TPSS predicts that a neutral Pt vacancy (site 2 of 3) in Pt3PdSi2 (C222) (24-atom simulation cell) has a density of electronic states g(E) within roughly 0.4 eV on either side of the Fermi level of 0.343 states/eV per atom.
GGA-PBE gives Mn3VIn2B4 (Cm) a density of electronic states g(E) within roughly 0.4 eV on either side of the Fermi level of 0.673 states/eV per atom, a DOS spin polarization near EF of -5.95 % and a maximum local spin moment of 1.551 Bohr magnetons.
GFN1-xTB (tight binding) gives an isolated sheet of W2TaMoSe8 a density of electronic states g(E) within roughly 0.4 eV on either side of the Fermi level of 0.374 states/eV per atom.
SCAN predicts that WHfMo2Se8 (Pmm2) has a density of electronic states g(E) within roughly 0.4 eV on either side of the Fermi level of 0.276 states/eV per atom.
LAK gives CuCo2S4 (Fd-3m) a density of electronic states g(E) within roughly 0.4 eV on either side of the Fermi level of 0.443 states/eV per atom.
In experiments on FePd (CuAuI type, P4/mmm), the ordered moment is 2.85 μB (for Fe). GGA-PBEsol gives FePd (R-3m) a density of electronic states g(E) within roughly 0.4 eV on either side of the Fermi level of 0.955 states/eV per atom, a DOS spin polarization near EF of -66.62 % and a maximum local spin moment of 2.987 Bohr magnetons.
LDA gives a neutral Al-on-Zr antisite defect in D022 ZrAl3 (36-atom simulation cell) a density of electronic states g(E) within roughly 0.4 eV on either side of the Fermi level of 0.344 states/eV per atom.
WC gives Sb substituting for Ge in LiAlGe (F-43m) (1 in 16) a density of electronic states g(E) within roughly 0.4 eV on either side of the Fermi level of 0.096 states/eV per atom.
LDA gives Ta5NbN3 (Cm) a density of electronic states g(E) within roughly 0.4 eV on either side of the Fermi level of 0.375 states/eV per atom.
GGA-PBEsol gives Ti at the Hf position in HfZr3CN3 (Pmmm) (1/4 substitution) a density of electronic states g(E) within roughly 0.4 eV on either side of the Fermi level of 0.313 states/eV per atom.
GGA-PBEsol predicts that a neutral Zr-on-Hf antisite defect in HfZrN2 (I41/amd) (32-atom simulation cell) has a density of electronic states g(E) within roughly 0.4 eV on either side of the Fermi level of 0.312 states/eV per atom.
GGA-PBEsol gives a sheet of TiSe2 a density of electronic states g(E) within roughly 0.4 eV on either side of the Fermi level of 0.297 states/eV per atom.
PW91 predicts that a neutral Cr vacancy in CrFeCoSi (F-43m) (32-atom simulation cell) (remark: doubtful) has a density of electronic states g(E) within roughly 0.4 eV on either side of the Fermi level of 0.878 states/eV per atom, a DOS spin polarization near EF of -3.65 %, a M_tot per cell of 21.87 Bohr magnetons and a maximum local spin moment of 2.489 Bohr magnetons.
r²SCAN predicts that ThCr2Si2-type BaRh2As2 has a density of electronic states g(E) within roughly 0.4 eV on either side of the Fermi level of 0.667 states/eV per atom.
GGA-PBEsol predicts that Nb at the Ta position (12-fold site) in Ta3W4Mo (Pmm2) (16.7% Nb-doped) has a density of electronic states g(E) within roughly 0.4 eV on either side of the Fermi level of 0.768 states/eV per atom.
GGA-PBEsol gives a neutral Ge-on-Si antisite defect (next to 2 C) in Si4C3Ge (Pmm2) (32-atom simulation cell) a density of electronic states g(E) within roughly 0.4 eV on either side of the Fermi level of 0.102 states/eV per atom.
GGA-PBE predicts that a neutral Nb vacancy in Nb2CrB2 (P4/mbm) (30-atom simulation cell) has a density of electronic states g(E) within roughly 0.4 eV on either side of the Fermi level of 0.481 states/eV per atom.
GGA-PBEsol gives Cl at the S position in ThSiS (I4/mmm) (1/10 substitution) a density of electronic states g(E) within roughly 0.4 eV on either side of the Fermi level of 0.262 states/eV per atom.
r2SCAN+rVV10 gives a neutral interstitial O atom in HfTa4C5 (C2/m) (30-atom simulation cell) a density of electronic states g(E) within roughly 0.4 eV on either side of the Fermi level of 0.252 states/eV per atom.
r²SCAN predicts that N substituting for Ge (next to 3 Ge and 1 Sn) in Sn4SiGe5 (R3m) (6.67% N) has a density of electronic states g(E) within roughly 0.4 eV on either side of the Fermi level of 0.166 states/eV per atom.
GGA-PBE predicts that Mg3Li2Au (P-3m1) has a density of electronic states g(E) within roughly 0.4 eV on either side of the Fermi level of 0.310 states/eV per atom.
PBE+D3(BJ) predicts that Ta substituting for Nb in NbMoS4 (Pmma) (1 in 4) (remark: doubtful) has a density of electronic states g(E) within roughly 0.4 eV on either side of the Fermi level of 0.446 states/eV per atom.
optB88-vdW gives Ti12Al3InN4 (Im-3m) a density of electronic states g(E) within roughly 0.4 eV on either side of the Fermi level of 0.991 states/eV per atom.
PW91 gives Pb substituting for Ta in TaNbC2 (P3m1) (1 in 9) a density of electronic states g(E) within roughly 0.4 eV on either side of the Fermi level of 0.568 states/eV per atom.
GGA-PBEsol predicts that Pt5HgP (P4/mmm) has a density of electronic states g(E) within roughly 0.4 eV on either side of the Fermi level of 0.477 states/eV per atom.
LDA gives Zr6CN3 (R3) a density of electronic states g(E) within roughly 0.4 eV on either side of the Fermi level of 0.543 states/eV per atom.
vdW-DF-cx gives a neutral interstitial B atom in MoPt2Si3 (Pmc21) (24-atom simulation cell) a density of electronic states g(E) within roughly 0.4 eV on either side of the Fermi level of 0.306 states/eV per atom.
LDA predicts that FeCo2Ni (P4/mmm) has a density of electronic states g(E) within roughly 0.4 eV on either side of the Fermi level of 0.999 states/eV per atom, a DOS spin polarization near EF of -41.68 % and a maximum local spin moment of 2.555 Bohr magnetons.
GGA-PBEsol predicts that SrAuSi3 (I4mm) (biaxially strained by +0.75% in the ordered crystal's own (001) plane) has a density of electronic states g(E) within roughly 0.4 eV on either side of the Fermi level of 0.275 states/eV per atom.
rev-vdW-DF2 predicts that Pt at the Ru position in LaRu2Al2B (P4/mmm) (1/8 substitution) has a density of electronic states g(E) within roughly 0.4 eV on either side of the Fermi level of 0.399 states/eV per atom.
r²SCAN predicts that a neutral Pb vacancy in A15 Nb3Pb (Pm-3n) (32-atom simulation cell) has a density of electronic states g(E) within roughly 0.4 eV on either side of the Fermi level of 1.121 states/eV per atom.
WC gives BaSrRh4Ge4 (C2/m) a density of electronic states g(E) within roughly 0.4 eV on either side of the Fermi level of 0.353 states/eV per atom.